Simulation summary

When the reaction C2H2(g) → C2H2* (addition to dangling bonds; one C atom bonds to each site) at two neighbouring rebonded atoms at a step's foot (bare Si and bare Si) on clean, stepped (001) surface of silicon (2×1, SB steps, rebonded edge) (4.73 nm² cell) is calculated with RPBE//r2SCAN+rVV10 (remark: not checked against measurements; a structure isn't fully relaxed; its electronic state is in doubt; the steps were kept buckled, though a level form with spins is lower in some methods; the surface has already gained unpaired spins), the precursor-state adsorption energy before reaction (negative = bound) is -2.39 eV.

When an O atom (bonded to 1 Ga and 3 Zn at 1.82 to 2.07 Å) in amorphous In-Ga-Zn oxide (In:Ga:Zn = 1:1:2) (defect-free, quenched sample 7) is calculated with HSE06 on r2SCAN geometries (remark: such values missed their lab check; a learned potential made the glass), the ¹⁷O quadrupole coupling C_Q (eQV_zz/h) is -2.69 MHz.

When WC (P-6m2) (WC-type structure, under a constant hydrostatic pressure of 4 GPa, in tension along [2-1-10], other stresses relaxed, stress and strain counted from the hydrostatic state) is calculated with r²SCAN, the strain enthalpy at 1% tensile strain is 2.0 meV/atom, the strain enthalpy at 2.5% tensile strain is 12.4 meV/atom, the strain enthalpy at 5% tensile strain is 46.8 meV/atom, the strain enthalpy at 7.5% tensile strain is 99.2 meV/atom, the strain enthalpy at 10% tensile strain is 167.1 meV/atom and the strain enthalpy at 12.5% tensile strain is 246.6 meV/atom.

We ran GGA-PBEsol on Ru36W54C10 (amorphous) (melt-quenched) (remark: a learned potential made the glass) and found that its gravimetric density is 16.1 g cm⁻³.

We ran r²SCAN on an O vacancy in amorphous In-Sn oxide (In:Sn = 1:1) (mean over sites) (remark: a learned potential made the glass; probably too shallow; leaves out levels buried in the valence band, so may be too shallow; some of its traps are shallow in r2SCAN, and may ionise in a larger cell) and found that its ε_def − E_CBM (occupied Kohn-Sham level), q = 0 is -0.47 eV.

We ran RPBE//rev-vdW-DF2 on the reaction Zr(N(CH3)2)3Cp(g) + 2 SiHCl3(g) + 3 H2(g) → ZrSi2(s) + 3 CH3NCH2(g) + 5/2 C2H4(g) + 6 HCl(g) (remark: this method missed its lab check, putting depositions too far uphill) and found that its ΔE_rxn (electronic) is 6.99 eV, its Gibbs reaction energy at 200 °C, all gases at 1 bar each is 2.67 eV, its Gibbs reaction energy at 300 °C, all gases at 1 bar each is 1.81 eV and its Gibbs reaction energy at 400 °C, all gases at 1 bar each is 0.96 eV.

We ran optB88-vdW//rev-vdW-DF2 on RhCl(CO)2* dissociation to Rh(CO)2* + Cl* on the Si-terminated (011) surface of MnP-type RhSi, axes ordered b < a < c, with a precoverage of 12.6 Si per nm² (1.58 nm² cell) (remark: the same calculation in rev-vdW-DF2 missed its lab check on clean surfaces' barriers; the surface itself rearranges; an adsorbed state may be short-lived; it may split as it lands; the saddle has no imaginary mode on a rigid slab; the search may have missed a lower arrangement of the layer; the saddle is mainly another motion than the bond's breaking) and found that its energy barrier for the surface reaction from the adsorbed initial state is 0.06 eV.

When interstitial C near the interface of nitrided SiO2 on the polar faces of 4H-SiC (5.4 Å into the 4H-SiC from interface 2, the C face, (000-1), of 4H-SiC against nitrided SiO2, bonded to 1 C + 2 Si at charge +2, bonded to 4 Si at charge -2) is calculated with r²SCAN (remark: one site in one model; the defect moves or rebonds away from this site; its depth differs with its charge; the same calculation in HSE06 missed its lab check), the effective correlation energy U (negative for negative-U behavior), charge state -1 is 0.19 eV.

We ran HSE06 ΔSCF on r2SCAN+rVV10 geometries on an I atom (bonded to In; accepting an H bond from O; one of 3 alike) of intact adsorbed InI3 on SiO2(101) (α-cristobalite, single SiOH: 4.9 nm⁻²) (coverage 0.61 per nm²) (remark: its lab check passed, but had no case like this) and found that its I 3d5/2 binding energy (referenced to the vacuum level of the adsorbate-free surface, calibrated to one measured line) is 625.53 eV.

When an F atom (bonded to C, and to Si of the surface) of intact adsorbed CHF3 on clean β-Si3N4(0001) slab (coverage 0.67 per nm²) is calculated with r2SCAN on r2SCAN+rVV10 geometries (remark: the surface is metastable, as it has a lower form; at best metastable, as a reacted form is lower), the atoms-in-molecules (AIM) charge on F in the ground state is -0.71 e.

When an In atom (bonded to 6 O; 2.74 Å from the defect) at interstitial H (charge -1; as H on metal; nearest metals In at 1.9 Å, In at 2.7 Å, In at 2.9 Å, In at 3.1 Å and In at 3.2 Å) in amorphous In2O3 (a-In2O3) is calculated with r²SCAN (remark: not checked against measurements; a learned potential made the glass; usually not the lowest form at this charge; without the cell's charged background, about 0.2 eV higher per unit of positive charge; with the core hole its sign may differ), the initial-state contribution to the In 1s binding energy shift from the average over In atoms in the defect-free film is 0.04 eV and the initial-state contribution to the In 1s binding energy shift, referenced to the same atom with no defect present is 0.11 eV.

We ran HSE06 ΔSCF on r2SCAN+rVV10 geometries on a C atom (bonded to 2 H and C, and to O of the surface) of intact adsorbed C2H4 on (0001) face of wurtzite-structure ZnO after hydroxylation, carrying 5.6 OH bridges per nm² (coverage 0.92 per nm²) (remark: not checked against measurements; the slab has an unscreened polarization field; a bond of the surface opens) and found that its BE(C 1s) − BE(C 1s, C bonded to 2 H and C in C2H4 gas) is -1.42 eV.

We ran PBEsol on HSE06 geometries on a Co atom occupying a Ti lattice site (Co_{Ti}) in rutile (titanium(IV) oxide) (charge +2, spin 3/2, about Cs symmetry, nucleus: Co with 6 O at 1.81 to 1.91 Å, part of the defect, 1.83 Å from the atom with the most spin) (remark: not checked against measurements; a lower, rearranged state exists) and found that its ⁵⁹Co NQCC is 117 MHz.

We ran PBEsol on HSE06 geometries on Ag on Ga's site in beta-Ga2O3 (C2/m) (charge 0, spin 1, on the Ga site with 6 O at a mean 2.00 Å, about Cs symmetry, nucleus: O with 3 Ga at 1.87 to 2.08 Å and 1 Ag at 2.12 Å, 2.12 Å from the atom with the most spin) and found that its ¹⁷O Fermi contact term is -25.0 MHz, its ¹⁷O dipolar hyperfine coupling T (A∥ = a_iso + 2T) is -15.4 MHz, its ¹⁷O quadrupolar coupling constant C_Q is 1.94 MHz and its Voronoi spin population of the atom is 0.187 electrons.

We ran HSE on O interstitial in amorphous In-Ga-Zn-O (In:Ga:Zn = 2:1:2) (at a site where it rests at charge 0 as a peroxide ion, with O bonded to Ga at 1.97 Å, In at 2.24 Å, and O bonded to Zn at 1.98 Å, Zn at 2.00 Å, Zn at 2.43 Å) (remark: a learned potential made the glass; not checked against measurements, and a related check on crystals missed; a single hole may be bound too weakly; one site in one model; a lower form exists; includes a lasting rearrangement of the glass) and found that its (−1/−2) thermodynamic transition level below the conduction band edge is 1.25 eV and its (−1/−2) thermodynamic transition level above the valence band edge is 0.99 eV.

We ran HSE06 on r2SCAN geometries on W_Zn-doped Zn2SnO4 (P4122) at 6.25% site fraction, 1.5×10²¹ W/cm³ (periodic array of neutral dopants, site beside 6 O, at the undoped r2SCAN lattice, site symmetry 2, no spin-orbit coupling) (remark: not checked against measurements) and found that its calculated E_g (undoped host) is 3.226 eV.

When Sn(NMe2)4 adsorbed on bare Cu2O(111) (coverage 0.81 per nm², intact) is calculated with ωB97M-V//r2SCAN+rVV10 (remark: not checked against measurements), the E_ad (negative values indicate attraction to the surface) is -3.86 eV.

When the ligand transfer F* + B(CH3)3 → CH3* + BF(CH3)2, which hands CH3 to a top Al atom (originally bonded to 3 O and 3 F) on fluorinated α-Al2O3(0001), with 15.3 F per nm² (1.37 nm² cell) is calculated with RPBE//r2SCAN+rVV10 (remark: r2SCAN+rVV10 missed its lab check on barriers; a surface atom is also pulled from its site), the forward activation barrier starting from the adsorbed reactant is 2.18 eV, the transition-state energy vs. reactants at infinite separation is 2.40 eV and the reverse barrier from the adsorbed products is 0.55 eV.

We ran r2SCAN-D4/SMD//B3LYP-D4 on the Si–O bond cleavage of Si(C2H5)(CH3)2–OSiH3 by HF in aqueous solution (cluster model of a silylated oxide or low-k dielectric film) (3 further explicit waters, etchant at 1 mol/L, direct path with no adduct) (remark: this method missed its lab check; the change with temperature is unreliable) and found that its log10 of the Eyring rate constant per bond (s⁻¹) at 80 °C and 1 M etchant is -3.4.

When charge-compensated Sc-doped tetragonal Hf0.25Zr0.75O2 (P42/nmc) with Sc on 6.25% of cation sites and vacancies on 1.56% of O sites (stress-free, one quasi-random Zr23Hf7Sc2O63 cell) is calculated with LDA (remark: the same calculation in r2SCAN+rVV10 missed its lab check), the relative energy with respect to the ferroelectric Pca2_1 phase is 1.8 meV per formula unit.

When an O atom (bonded to 4 In; 2.88 Å from the defect) at an O vacancy holding one H (charge +1; as H on metal; the missing O was bonded to 3 In; nearest metals In at 2.1 Å, In at 2.2 Å, In at 2.2 Å, In at 3.0 Å and In at 3.5 Å) in a-In–Ga–Zn–O with cation ratio In:Ga:Zn = 4:1:1 is calculated with LAK on r2SCAN geometries (remark: such values missed their lab check; a learned potential made the glass), the ¹⁷O quadrupole coupling C_Q (eQV_zz/h) is 1.86 MHz.

When gaseous RhCp(CO)2 (name: dicarbonyl(cyclopentadienyl)rhodium) is calculated with G0W0@ωB97X-D3(BJ)//ωB97X-D3(BJ) (remark: not checked against measurements), the electron binding energy of occupied level 19, numbered downward from the highest with degenerate levels taken together is 34.4 eV.

When a surface Ti atom (bonded to 5 N, and to Cl of the adsorbate; 0.1 Å below the adsorbate-free surface's top heavy atom; one of 3 alike) beside intact adsorbed SiMeCl3 on pristine TiN(100) (coverage 0.86 per nm²) is calculated with PBEsol ΔSCF on r2SCAN+rVV10 geometries (remark: its lab check passed, but had no case like this; its calibration, in a metal, may not carry over; at best metastable, as a reacted form is lower), the Ti 2p3/2 binding energy (referenced to the Fermi level, calibrated to one measured line) is 454.79 eV.

We ran GGA-PBEsol on P21/c-phase ZrO2 with 6.25% of the cation sites taken by La and 3.12% of the anion sites taken by Cl (stress-free, one quasi-random Zr30La2O62Cl2 cell) (remark: not checked against measurements) and found that its calculated energy gap (counting any defect levels) is 3.55 eV.